Crystal, Space group, System, Theory, Remark, Surface energy γ [J/m2]
Hf2VCN2, P3m1, "(11-20) surface, 6.3 Å film", hybrid DFT (HSE06), doubtful: it includes the strain energy of another functional's geometry, 3.00
RuB, Immm, "(010) surface, 7.4 Å film", DFT-PBEsol, -, 3.40